compound & space group & method & shear modulus [GPa] & Young's modulus [GPa] \\
\hline
Ni1 P3 Si4 & No. 160 & r2SCAN meta-GGA & 53 & 137 \\
Mg7 N2 Sc3 & No. 164 & r2SCAN meta-GGA & 23 & 62 \\
TiOBrF & Cmcm & r2SCAN+rVV10 & 30 & 74 \\
Ag1 Be1 Li1 Si1 Te4 & No. 82 & r2SCAN+rVV10 & 17 & 46 \\
RhGa3 & Cmcm & r2SCAN meta-GGA & 41 & 110 \\
Na3CaFe2(PO4)3 & C2/m & r2SCAN+U & 45 & 116 \\
GeS & Cmcm & r2SCAN+rVV10 & 20 & 49 \\
Ba1 Os2 Si2 & No. 70 & r2SCAN meta-GGA & 52 & 139 \\
Cu3 I1 Te3 Ti1 & No. 160 & r2SCAN+rVV10 & 21 & 51 \\
In5 Li5 Ni3 O15 Zn2 & No. 44 & r2SCAN meta-GGA & 75 & 190 \\
magnesium telluride & No. 166 & r2SCAN meta-GGA & 27 & 68 \\
As1 Na2 Rb1 & No. 225 & r2SCAN+rVV10 & 14 & 35 \\
Al1 Fe5 S8 & No. 166 & r2SCAN meta-GGA & 41 & 106 \\
Cu7 Ge8 Mg1 O24 & No. 10 & DFT (PBEsol) & 24 & 60 \\
sodium metavanadate & No. 9 & r2SCAN+rVV10 & 37 & 96 \\
Tb5Fe12Sb7 & P4/mmm & r2SCAN meta-GGA & 40 & 103 \\